When a sheet of HfPtS3Se (space group Pm) (1 layer) is calculated with rVV10, the cleavage energy is 0.41 J/m².